DFT results

BiSbCl6 in R3, #146 was studied in HSE06+D3, where its net magnetization equals 0.00 μ_B/atom.

Within HSE06 defect energies with mass action, niobium-doped MoS2 with a dopant concentration of 10^20.51 cm⁻³, grown at 1100 °C and anion share 0.7 (remark: in holes, at the solubility limit) is found to have a doping limit in cm⁻³ (log10) of 20.58.

Within DFT-HSE06, Ba2Sr(O2)3 in Immm, #71 is found to have a calculated E_g of 3.98 eV.

Within VASP (PBE), the cation-first Ga2In2P3As/GaAs interface with GaAs under −1% strain (remark: positive if it keeps its carrier in the second material) is found to have an offset between the valence band maxima of 0.211 eV and a conduction band discontinuity of 0.0456 eV.